{"formula": "KUN2", "sg": "R-3m", "xc": "a search for the first reaction (r²SCAN), in part estimated by learned potentials", "energy given off in reacting with ice [eV per molecule]": 1.79}
{"formula": "UPtGa", "sg": "No. 189", "xc": "r2SCAN", "energy given off in reacting with ice [eV per molecule]": 2.44}
{"formula": "UNiGa", "sg": "No. 189", "xc": "r2SCAN", "energy given off in reacting with ice [eV per molecule]": 3.17}
{"formula": "CaF2-type UN2", "case": "species: ice, start: crystal", "xc": "PBE", "energy given off in reacting with ice [eV per molecule]": 0.62, "mass that the first step takes up from ice [%]": 16.9}
{"formula": "CrU2N3", "sg": "Immm", "xc": "r2SCAN", "remark": "the crystal is unstable", "energy given off in reacting with ice [eV per molecule]": 2.25}
{"formula": "Th3P4-type U3As4", "xc": "r2SCAN", "energy given off in reacting with ice [eV per molecule]": 1.55}
{"formula": "U2OsC2", "sg": "I4/mmm", "xc": "r2SCAN", "energy given off in reacting with ice [eV per molecule]": 2.88}
{"formula": "UAsS", "sg": "No. 129", "xc": "r2SCAN", "energy given off in reacting with ice [eV per molecule]": 0.82}
{"formula": "UAsSe", "sg": "No. 129", "xc": "r2SCAN", "energy given off in reacting with ice [eV per molecule]": 0.93}
{"formula": "U2CN", "sg": "No. 166", "xc": "r2SCAN", "remark": "the crystal is unstable", "energy given off in reacting with ice [eV per molecule]": 3.64}
{"formula": "UPtAl", "sg": "No. 189", "xc": "r2SCAN", "energy given off in reacting with ice [eV per molecule]": 3.17}
{"formula": "U3ZrSb5", "sg": "No. 193", "xc": "r2SCAN", "energy given off in reacting with ice [eV per molecule]": 2.29}